Simulation summary

Within HSE, tetragonal Ta-Co-Cu compound TaCo<sub>2</sub>Cu (space group P4/mmm, #123) (remark: doubtful: it includes the strain energy of another functional's geometry) is found to have a heat of formation of 0.22 eV per atom. tetragonal Cs<sub>4</sub>TlI<sub>4</sub>Cl (space group I4, #79) (-1.6% uniaxial strain along [100]) was studied in r²SCAN, where its lowest zone-center optical phonon frequency (negative if imaginary) equals 22.29 cm^-1.